Calculated properties

Compound & Space group & System & Method & Remark & Result \\
\hline
Mo$_{3}$Al & Pm-3n & solute Zr atoms, element-rich limits at μ$_{i}$ = μ$_{i}$(pure element) or where a vacancy formation energy reaches zero, other compounds neglected & optB86b-vdW on r²SCAN geometries & the same calculation in r2SCAN missed its lab check; this route is in doubt & activation energy for Mo-vacancy-mediated diffusion at equilibrium under Mo-rich conditions, referenced to the most stable site 6.38 eV; activation energy for Mo-vacancy-mediated diffusion at equilibrium under Al-rich conditions, referenced to the most stable site 6.07 eV \\
diffusion of the Si self-interstitial along the coincidence interface of Si-terminated NiSi2(111) with Ti-terminated TiN(111) & - & 7:12 surface unit cells, twist angle 10.9°, in-plane strain in TiN of -2.8% and -2.8% & r2SCAN & this method missed its lab check; an idealized interface; a path might leave an antisite behind; the defect's lowest form includes an antisite, and might come apart & lowest-direction migration energy relative to bulk 0.62 eV; migration barrier in the easiest direction minus the bulk's, plus the segregation energy -2.65 eV \\
rutile SnO$_{2}$ & P4$_{2}$/mnm & H at an interstitial site next to a N-on-O substitution, charge 0, Cs symmetry, local vibrational mode: the highest of 4, mainly a stretch of N-H & r2SCAN & - & harmonic wavenumber 3371 cm-1; ω$_{harm}$ (defect H → D) 2459 cm-1; localised-mode wavenumber in the harmonic approximation for ¹⁵N rather than ¹⁴N on the defect's N site 3364 cm-1 \\
prereaction complex for the ligand exchange NbH$_{2}$F$_{3}$(g) + AlH$_{3}$(g) → NbH$_{3}$F$_{2}$(g) + AlH$_{2}$F(g) & - & multiplicity: singlet & r²SCAN-D4//ωB97X-D3(BJ) & not checked against measurements & H$_{rel}$ (298 K, separated reactants as zero) -140.4 kJ mol⁻¹ \\
4H-SiC & P6$_{3}$mc & Cl-on-C substitution next to a B-on-C substitution, 4H polytype, -2 charge state, C1 symmetry & PBEsol at r²SCAN's lattice & - & mean separation of the defect's boron atom from 4 neighbouring silicon atoms 1.898 angstrom \\
(2×1) Si(001) with H termination everywhere else & - & band of the Si-Cl stretch of Cl bonded to Si (mixed with the motion of the slab's own bonds; rock of SiH3 bonded to Si; one mode per cell) at the reacting site after the step SiH3Cl(g) → SiH3* + Cl* (at the two atoms of one dimer (bare Si and bare Si)), cell area 2.4 nm² & PBEsol & the product may have lower forms & harmonic wavenumber 481 cm-1 \\
amorphous indium gallium oxide with an atomic In:Ga ratio of 1:2 & - & O atom (of a hydroxyl; neighbours Ga at 1.93 Å (which has 4 O), In at 2.28 Å (7 O); H at 1.003 Å; 1.0 Å from the defect) at interstitial H (charge -1; as a hydroxyl; nearest metals Ga at 2.4 Å, In at 2.6 Å, Ga at 2.7 Å, Ga at 2.8 Å and Ga at 3.1 Å) & HSE06 ΔSCF on r²SCAN geometries & a learned potential made the glass; metals trap two of the electrons, and in HSE06 such forms are almost never as stable as charge +1; includes a lasting rearrangement of the glass; without the cell's charged background, about 0.2 eV higher per unit of positive charge & O 1s XPS binding energy shift vs. the mean over O atoms in the defect-free film 0.81 eV \\
hexagonal La2O3 & P-3m1 & Ge on La's site next to N on O's site, charge +1, spin 1/2, on the O site with 4 La at a mean 2.39 Å, about C1 symmetry, nucleus: La with 6 O at 2.35 to 2.75 Å and 1 N at 2.61 Å, 2.61 Å from the atom with the most spin & r²SCAN on HSE06 geometries & this charge is never the stable one & spin density integrated over the atom's Voronoi cell 0.002 electrons \\
an intermediate of the gas-phase addition Mo((CH3)3CN)2Cl2 + BH3 → MoH(BH2NC(CH3)3)((CH3)3CN)Cl2 & - & singlet, with both the old and the new bonds & PW6B95-D3(BJ)//ωB97X-D3(BJ) & not checked against measurements & H$_{rel}$ (298 K, separated reactants as zero) -132.3 kJ mol⁻¹ \\
the reaction 1/2 [RhCl(CO)2]2(g) + 1/4 Si2H6(g) → Rh(s) + 1/2 SiCl2(g) + 2 CO(g) + 3/4 H2(g) & - & - & optB88-vdW//rev-vdW-DF2 & this method missed its lab check, putting depositions too far uphill & reaction free energy at 200 °C with each gas at 1 bar -0.26 eV; reaction free energy at 300 °C with each gas at 1 bar -0.60 eV \\
hydroxylated m-HfO$_{2}$(-111) slab with 2.3 singly coordinated and 2.3 bridge-bonded OH groups per nm² of surface & - & N atom (bonded to 2 C and Zr; accepting an H bond from O; one of 2 alike) of intact adsorbed ZrCp(NMe2)3, surface concentration Γ = 0.76 nm⁻² & HSE06 ΔSCF on r²SCAN+rVV10 geometries & not checked against measurements & N 1s BE shift relative to the average over 3 N atoms with 2 C and one Zr neighbor in free ZrCp(NMe2)3 molecules 0.33 eV \\
Re & P6$_{3}$/mmc & Zr at a substitutional site & PBEsol on r²SCAN geometries & not checked against measurements & dissolution energy of Zr, referenced to bulk Zr 1.12 eV \\
wet-etch step in which H$_{3}$PO$_{4}$ in water breaks the Ge-O bond of the GeO$_{2}$ cluster model Ge(OH)F$_{2}$-OGe(OH)$_{3}$ & - & 3 additional explicit water molecules, 1 M etchant, associative mechanism & LC-ωPBE-D3(BJ)/SMD//B3LYP-D4 & this method missed its lab check & G(INT4, adduct) − G(separated reactants) at 25 °C -3.6 kJ mol⁻¹ \\
gaseous GeH2(CO) & - & name: carbonyldihydridogermanium & binary-encounter-Bethe (BEB) theory on G0W0 levels//ωB97X-D3(BJ) & not checked against measurements & 10 eV total electron ionisation (EI) cross-section 0.245 Å²; 12 eV total electron ionisation (EI) cross-section 0.818 Å²; 15 eV total electron ionisation (EI) cross-section 1.91 Å²; 20 eV total electron ionisation (EI) cross-section 3.57 Å²; 30 eV total electron ionisation (EI) cross-section 5.90 Å²; 50 eV total electron ionisation (EI) cross-section 7.46 Å² \\
diamond (C) & - & N at a substitutional site next to Be at a substitutional site, charge state +1, S = 1, approximately C_3v symmetry & PBEsol on HSE06 geometries & - & N↑ − N↓ summed over all Be atoms 0.18 electrons; N↑ − N↓ summed over all C atoms 1.81 electrons; N↑ − N↓ summed over all N atoms 0.01 electrons \\
splitting of chemisorbed MoO$_{2}$I into adsorbed MoOI and an oxygen adatom on Si-terminated Mo$_{5}$Si$_{3}$(110) & - & - & optB88-vdW//rev-vdW-DF2 & this method puts whole depositions too far uphill & ΔE of reaction with adsorbates at infinite separation -0.45 eV \\
single S atom on free-standing h-BN (monolayer), four-atom vacancy of one N and its three neighbours, 6 rim–H terminations & - & - & RPBE-D3(0) on r²SCAN+rVV10 geometries & barely checked against measurements & binding energy E$_{b}$ at the lowest-energy site (with respect to the isolated atom, positive for binding) 1.12 eV; change in adsorption energy from the pristine sheet to the deepest site, negative if more strongly bound -0.40 eV \\
diamond-cubic Ge & Fd-3m & C on Ge's site next to a vacancy of Ge, at the measured lattice, charge -3, spin 1/2, about Cs symmetry, nucleus: Ge with 4 Ge at 2.45 to 2.49 Å, 3.54 Å from the atom with the most spin, mean of 2 alike & HSE06 & the isotropic part lacks core polarization & ⁷³Ge A-tensor principal component with the smallest absolute value -12.8 MHz; intermediate-magnitude principal value of the ⁷³Ge hyperfine tensor -13.1 MHz; principal ⁷³Ge HFCC of greatest magnitude -21.4 MHz \\
ScAl & Pm-3m & vacancy-assisted Mn migration, at an Al lattice site with a paired Al vacancy, rich limits bounded by the pure elements or by spontaneously forming vacancies, no competing compounds included & PBEsol on r²SCAN geometries & the same calculation in r2SCAN missed its lab check; the whole cell distorts, so it may depend on the cell's size; an upper bound; diffusion in real samples may be far faster & activation energy of diffusion with equilibrium vacancies, Sc-rich 3.34 eV; activation energy of diffusion with equilibrium vacancies, Al-rich 4.28 eV \\
gas-phase addition W((CH3)3CN)2(N(CH3)2)2 + HCl → W((CH3)3CNH)((CH3)3CN)(N(CH3)2)2Cl & - & - & ωB97X-D3(BJ) & - & Hirshfeld partial charge on W in the reaction product 0.66 e \\
amorphous gallium zinc oxide with an atomic Ga:Zn ratio of 2:1 & - & O atom (bonded to 2 Ga and 1 Zn at 1.83 to 2.01 Å) (the lower in coupling of 2 such), defect-free, melt-quenched sample 8 & HSE06 on r²SCAN geometries & such values missed their lab check; a learned potential made the glass & ¹⁷O QCC (C_Q) 5.19 MHz \\
dissociation of SiHCl$_{3}$* into SiCl$_{3}$* and H* on the Si-terminated (112) surface of tetragonal WSi$_{2}$ precovered with 14.5 Si/nm² & - & surface cell area 1.24 nm² & RPBE//rev-vdW-DF2 & an adsorbed state may be short-lived; the search may have missed a lower arrangement of the layer; the reactant is unbound in this method, so this means little & E$_{a}$ from the adsorbed reactant 0.61 eV \\
F in-diffusion at Al-terminated Al$_{3}$Ti(110) & - & 1.4 F atoms/nm², from the lowest-energy site within 2.15 Å below the surface to the lowest-energy site at a depth of 2.15–5 Å & r²SCAN+rVV10 + harmonic transition-state theory on rescaled rev-vdW-DF2 geometries and vibrations & not checked against measurements & common logarithm of the first-order rate constant (s⁻¹) at 200 °C 8.8; common logarithm of the first-order rate constant (s⁻¹) at 300 °C 9.5; common logarithm of the first-order rate constant (s⁻¹) at 400 °C 9.9 \\
amorphous sp²-bonded BN & - & reaction B-N + H2S → B-SH + H-N of one molecule with one B-N bond, at one 1.42 Å bond picked as typical, with the attacked B bonded to 3 N, and the leaving N to 3 B at angles of 102° and 115° to the bond, in the product & r²SCAN+rVV10 & the glass is a bond-switching model; the attacked bond doesn't fully break & net Bader charge of the boron atom under attack 2.12 e; q$_{Bader}$(leaving N) -2.01 e; net Bader charge on the reacting molecule's S -0.45 e; partial charge (Bader) on the transferred H 0.45 e \\
rutile TiO2 with 2 Zn for Ti and 4 Sb for Ti in 12 formula units & - & lowest arrangement found, stress-free, space group Cmmm, the ideal rutile cell's axes a ≤ b, single domain at 0 K and fixed strain & PBEsol & the same calculation in r2SCAN+rVV10 missed its lab check; undoped rutile TiO2 comes out much too soft & orientationally averaged static dielectric constant 31.2; static κ along the a axis 24.8; zero-frequency dielectric constant for E ∥ b 24.8; static dielectric constant along c 44.0 \\
reduced-density amorphous InGaZnO$_{4}$ (ρ = 4.75 g cm⁻³) & - & O atom (neighbours Ga at 1.94 Å (which has 4 O), Zn at 2.07 Å (4 O), In at 2.08 Å (4 O), Zn at 2.18 Å (4 O)), pristine, quenched model 8, 1 eV broadening, energies calibrated against the measured ZnO peak & r²SCAN with half a core hole & such values missed their lab check; a learned potential made the glass & O K-edge XANES onset energy at σ = 0.25 Mb 531.28 eV; centre of gravity of the oxygen K-edge X-ray absorption spectrum over 528–548 eV 538.65 eV; energy of the 1st of 2 peaks in the oxygen K-edge X-ray absorption spectrum 536.0 eV; energy of the 2nd of 2 maxima in the oxygen K-edge X-ray absorption spectrum 541.9 eV \\
β-Si$_{3}$N$_{4}$(10-10) with surface group densities of 4.5 nm⁻² for NH$_{2}$ and 4.5 nm⁻² for NH & - & etch step (*N)Si(OH)3 + H2O(g) → *NH + Si(OH)4(g) (H2O breaking the last Si-N back bond; once the site has reacted with 2 H2O; the site also has a dative bond to *NH2), 1.32 nm² surface cell & HSE06-D3(BJ)//r²SCAN+rVV10 & not checked against measurements & E$_{ads}$ = E(surface + reactant) − E(surface) − E(reactant) -0.70 eV; energy of reaction for infinitely separated reactants and products -0.06 eV; energy change on forming the adsorbed products from the separated reactants -1.50 eV; desorption energy E$_{des}$ of the volatile product 1.44 eV \\
interstitial C at the coincidence interface of Si-terminated CoSi2(111) with β-Si3N4(0001) & - & one solute atom per 0.49 nm², matched at 4:1 surface cells, rotated by 0°, Si3N4 strained by -1.2% and -1.2% & RPBE & the same calculation in r2SCAN missed its lab check; an idealized interface, with no sites tried inside the Si3N4; it's nearly two separate defects in one place; depends on the coverage, as the cell is narrow; the fracture surfaces are metastable; holds only for this coverage, as the guest rebuilds the face; includes a transfer of charge that parted faces wouldn't have & effect of solute on work of separation, per solute atom, Rice-Wang (positive = cohesion-enhancing, negative = embrittling), Si$_{3}$N$_{4}$-side fracture surface carrying the solute -1.29 eV \\
W & Pm-3n & Br at an interstitial site, 1 bar Br$_{2}$ atmosphere, in the absence of compound formation & r2SCAN & not checked against measurements & log₁₀ solubility of Br (Br/host atomic ratio) at 100 °C -130.2; log₁₀ solubility of Br (Br/host atomic ratio) at 400 °C -74.6; log₁₀ solubility of Br (Br/host atomic ratio) at 800 °C -48.7 \\
(100)-oriented Si$_{0.5}$Ge$_{0.5}$ with a 2×1 surface whose dimer atoms each carry one H & - & etch step (*Ge)2(*SiH)Ge• + HF(g) → (*Ge)2(*SiH)GeF + H(g) (the dangling bond taking F from HF), 1.22 nm² surface cell & rev-vdW-DF2//r²SCAN+rVV10 & not checked against measurements; one random arrangement of the alloy & energy of reaction for infinitely separated reactants and products 1.25 eV \\
Ni$_{2}$Al$_{3}$ & P-3m1 & Br at an interstitial site, Br_Ni plus the kicked-out Ni atom, p_HBr = p_H$_{2}$ = 1 bar, competing compounds not considered & r²SCAN+rVV10 on rescaled r²SCAN geometries & not checked against measurements; the lowest interstitial has a host atom off its site, which may take a high barrier to reach & log₁₀ solubility of Br (Br/host atomic ratio) at 100 °C -55.1; log₁₀ solubility of Br (Br/host atomic ratio) at 400 °C -32.6; log₁₀ solubility of Br (Br/host atomic ratio) at 800 °C -22.1 \\
HfSi$_{2}$ & Cmcm & freestanding (110) thin film (t = 1.89 nm), 32-layer slab, Si-terminated on both sides, outermost Si–Si interlayer spacing 0.38 Å before relaxation, transport along [001] at 300 K & r2SCAN & not checked against measurements & G$_{ball}$/W (ΔE$_{F}$ = -0.2 eV) 6.26 G₀/nm; G$_{ball}$/W (ΔE$_{F}$ = -0.1 eV) 6.64 G₀/nm; G$_{ball}$/W (ΔE$_{F}$ = +0.1 eV) 5.91 G₀/nm; G$_{ball}$/W (ΔE$_{F}$ = +0.2 eV) 6.14 G₀/nm \\